formula & symmetry & case & theory & result \\
\hline
cubic Y2O3 & Ia-3 & Ni on Y's site, charge 0, spin 1/2, on the Y site with 6 O at a mean 2.28 Å, about Ci symmetry & PBEsol on HSE06 geometries & net spin on all the Ni atoms 0.78 electrons; net spin on all the O atoms 0.20 electrons; net spin on all the Y atoms 0.01 electrons \\
Si & - & substitutional S impurity complexed with an interstitial Ni atom, charge +1, spin 1/2, about C1 symmetry & r²SCAN on HSE06 geometries & net spin on all the Ni atoms 0.19 electrons; net spin on all the S atoms 0.07 electrons; net spin on all the Si atoms 0.74 electrons \\